First-principles data

Ag2GeHgSTe3 (Cm), holes / r²SCAN + spin-orbit coupling (remark: The undoped crystal's own electrons and holes change the coefficient by 10 μV/K or more up to 10¹⁹ per cm³ at 600 K and up to 10²⁰ at 900 K, and the second set's often at heavier doping and lower temperature too. Those values, of which some even have their sign reversed, hang on the gap, and on giving electrons and holes the same relaxation time. r2SCAN usually makes a gap too narrow. HSE06 gives these bands a gap of 0.62 eV) / Seebeck coefficient S at T = 600 K and doping concentration 1e+18 cm⁻³: -15 uV/K / Seebeck coefficient S at T = 600 K and doping concentration 1e+19 cm⁻³: 316 uV/K / Seebeck coefficient S at T = 600 K and doping concentration 1e+20 cm⁻³: 201 uV/K / Seebeck coefficient S at T = 600 K and doping concentration 1e+21 cm⁻³: 92 uV/K